DFT-r2SCAN gives orthorhombic Sr<sub>3</sub>GaAlSn<sub>2</sub> (Imm2, #44) a real dielectric function ε<sub>1</sub>(633 nm) of 11 and a dielectric loss factor ε″ at 633 nm wavelength of 16.
DFT-r2SCAN predicts that hexagonal LaAl<sub>5</sub> (P6/mmm, #191) has a real dielectric function ε<sub>1</sub>(633 nm) of -14 and a dielectric loss factor ε″ at 633 nm wavelength of 26.
DFT-r2SCAN gives monoclinic Zr<sub>2</sub>Pd<sub>5</sub>Pt<sub>5</sub> (C2/m, #12) a real dielectric function ε<sub>1</sub>(633 nm) of 1.8 and a dielectric loss factor ε″ at 633 nm wavelength of 28.
DFT-r2SCAN gives Zr3GeN (Cmcm) a real dielectric function ε<sub>1</sub>(633 nm) of 2.8 and a dielectric loss factor ε″ at 633 nm wavelength of 17.
r²SCAN+rVV10 gives tetragonal LaCuBi<sub>2</sub> (P4/nmm, #129) a real dielectric function ε<sub>1</sub>(633 nm) of 7.5 and a dielectric loss factor ε″ at 633 nm wavelength of 18.
DFT-r2SCAN predicts that Zr5Zn4Si4 (I4/m) has a real dielectric function ε<sub>1</sub>(633 nm) of 5.9 and a dielectric loss factor ε″ at 633 nm wavelength of 20.
DFT-r2SCAN gives trigonal InNb<sub>6</sub>S<sub>8</sub> (P-3, #147) a real dielectric function ε<sub>1</sub>(633 nm) of 12 and a dielectric loss factor ε″ at 633 nm wavelength of 13.
DFT-r2SCAN predicts that trigonal Hf<sub>2</sub>Rh<sub>3</sub>Ga (P-3m1, #164) has a real dielectric function ε<sub>1</sub>(633 nm) of 4.9 and a dielectric loss factor ε″ at 633 nm wavelength of 10.
DFT-r2SCAN predicts that Mg5InSn3 (P63/mcm) has a real dielectric function ε<sub>1</sub>(633 nm) of -27 and a dielectric loss factor ε″ at 633 nm wavelength of 29.
DFT-r2SCAN gives Ca2Ni3Al9 (Cmcm) a real dielectric function ε<sub>1</sub>(633 nm) of 12 and a dielectric loss factor ε″ at 633 nm wavelength of 35.
DFT-r2SCAN gives monoclinic Ba<sub>5</sub>Pd<sub>2</sub>Zn<sub>5</sub> (C2/m, #12) a real dielectric function ε<sub>1</sub>(633 nm) of -8.4 and a dielectric loss factor ε″ at 633 nm wavelength of 10.
DFT-r2SCAN gives orthorhombic La<sub>3</sub>Zn<sub>8</sub>Al<sub>3</sub> (Immm, #71) a real dielectric function ε<sub>1</sub>(633 nm) of -6.3 and a dielectric loss factor ε″ at 633 nm wavelength of 24.